Computed values

compound, symmetry, case, method, remark, result
orthorhombic Ta5V, "Cmmm, orthorhombic", biaxially strained by +0.75% in the (010) plane, HSE, -, "density of states within about 0.2 eV of the Fermi level 1.036 states/eV per atom; energy relative to the unstrained cell 1.507 meV/atom; mean in-plane stress, positive in tension 1.663 GPa"
trigonal TiNbGeC, "P-3m1, trigonal", -, r²SCAN, -, density of states within about 0.2 eV of the Fermi level 0.415 states/eV per atom
BaAgGaGe2, I-4m2, -, r²SCAN, -, "density of states within about 0.2 eV of the Fermi level 0.264 states/eV per atom; Drude plasma energy (mean over directions) 3.087 eV; Drude plasma energy (in the basal plane) 3.153 eV; Drude plasma energy (along c) 2.953 eV; resistivity times mean free path, ρλ (mean over directions) 35.87 10⁻¹⁶ Ω m²; resistivity times mean free path, ρλ (in the basal plane) 34.90 10⁻¹⁶ Ω m²"
trigonal Ga3AsSb2, "P3m1, trigonal", -, GGA-PBEsol, -, density of states within about 0.2 eV of the Fermi level 0.040 states/eV per atom
tetragonal Sc2Si, "P4/nmm, tetragonal", -, r²SCAN, -, "density of states within about 0.2 eV of the Fermi level 0.642 states/eV per atom; Drude plasma energy (mean over directions) 2.317 eV; Drude plasma energy (in the basal plane) 2.326 eV; Drude plasma energy (along c) 2.300 eV; resistivity times mean free path, ρλ (mean over directions) 24.80 10⁻¹⁶ Ω m²; resistivity times mean free path, ρλ (in the basal plane) 23.03 10⁻¹⁶ Ω m²"
tetragonal Mg2Hf2Ti, "I4/mmm, tetragonal", -, r²SCAN, -, density of states within about 0.2 eV of the Fermi level 0.659 states/eV per atom
BiGa3Te6, R3m, on the lattice of BiSb3Te6, r2SCAN+rVV10, -, density of states within about 0.2 eV of the Fermi level 0.270 states/eV per atom
SrRh2Sn2, I4/mmm, -, TM, -, density of states within about 0.2 eV of the Fermi level 0.395 states/eV per atom
rhombohedral Cd2Ni3Si, "R-3m, rhombohedral", -, HSE, -, density of states within about 0.2 eV of the Fermi level 0.243 states/eV per atom
tetragonal SrPdP, "I4_1md, tetragonal", "-1.5% strain along the [100] axis, no transverse cell relaxation", SG4, -, "density of states within about 0.2 eV of the Fermi level 0.415 states/eV per atom; energy relative to the unstrained cell 2.002 meV/atom; uniaxial stress, positive in tension -1.958 GPa"
Sc2ZnAl, P4/mmm, "+3% biaxial strain in the (110) plane, other dimensions held", HSE, -, "density of states within about 0.2 eV of the Fermi level 0.444 states/eV per atom; mean Fermi velocity 4.609 10⁵ m/s; energy relative to the unstrained cell 20.40 meV/atom; mean in-plane stress, positive in tension 5.302 GPa"
Ag2LaAs2, P-3m1, on the lattice of Mg2LaAs2, HSE12, -, density of states within about 0.2 eV of the Fermi level 0.448 states/eV per atom
ZrZnGa2, P4/mmm, at 1.5 GPa, HISS, -, density of states within about 0.2 eV of the Fermi level 0.202 states/eV per atom; mean Fermi velocity 10.46 10⁵ m/s
orthorhombic Sr2Pd2Ag, "Immm, orthorhombic", "+0.75% shear, axes [010] and [100]", GGA-PBEsol, -, density of states within about 0.2 eV of the Fermi level 0.336 states/eV per atom; energy relative to the unstrained cell 0.157 meV/atom; shear stress 0.279 GPa
orthorhombic YTiAg4, "Cmmm, orthorhombic", -, r2SCAN+SOC, -, "density of states within about 0.2 eV of the Fermi level 0.381 states/eV per atom; largest spin moment on one atom 0.971 μB; largest orbital moment on one atom, in size 0.004 μB"
Sc4Au3In, R-3m, +1% biaxial strain in the (10-10) plane, r²SCAN, -, "density of states within about 0.2 eV of the Fermi level 0.679 states/eV per atom; energy relative to the unstrained cell 2.022 meV/atom; mean in-plane stress, positive in tension 1.512 GPa"
tetragonal MgRh2NiC, "P4/mmm, tetragonal", biaxially strained by -1.6% in the (110) plane, GGA-PBEsol, -, "density of states within about 0.2 eV of the Fermi level 0.266 states/eV per atom; energy relative to the unstrained cell 7.280 meV/atom; mean in-plane stress, positive in tension -6.109 GPa"
LaCoCd5, P4/mmm, on the lattice of LaCoIn5, WC, -, density of states within about 0.2 eV of the Fermi level 1.040 states/eV per atom; spin polarisation near the Fermi level -20.26 %; largest spin moment on one atom 1.056 μB
rhombohedral TaNbCo3Cu, "R3m, rhombohedral", biaxially strained by -1.5% in the (0001) plane, GGA-PBEsol, -, "density of states within about 0.2 eV of the Fermi level 1.224 states/eV per atom; energy relative to the unstrained cell 8.449 meV/atom; mean in-plane stress, positive in tension -7.403 GPa"
Ag2CuSn, Imm2, -, WC, -, density of states within about 0.2 eV of the Fermi level 0.255 states/eV per atom; mean Fermi velocity 9.258 10⁵ m/s
Bi4Se2S, R-3m, -, r2SCAN+D3(BJ), -, density of states within about 0.2 eV of the Fermi level 0.090 states/eV per atom
rhombohedral TaSe2, "R-3m, rhombohedral", uniaxial strain ∥ [11-20]: -1.5%, rVV10, -, "density of states within about 0.2 eV of the Fermi level 0.567 states/eV per atom; mean Fermi velocity 4.805 10⁵ m/s; energy relative to the unstrained cell 1.834 meV/atom; uniaxial stress, positive in tension -1.716 GPa"
cubic ordered Zr0.5Ti0.5Fe2, "F-43m, cubic", -, GGA-PBEsol, doubtful, density of states within about 0.2 eV of the Fermi level 1.081 states/eV per atom; spin polarisation near the Fermi level -13.54 %; shear modulus (Hill average) 74.95 GPa; Young's modulus (Hill average) 196.4 GPa; elastic constant C11 246.9 GPa; elastic constant C12 135.4 GPa
orthorhombic Ag2CuAl, "Pmmm, orthorhombic", -, HSE, -, density of states within about 0.2 eV of the Fermi level 0.236 states/eV per atom; mean Fermi velocity 12.72 10⁵ m/s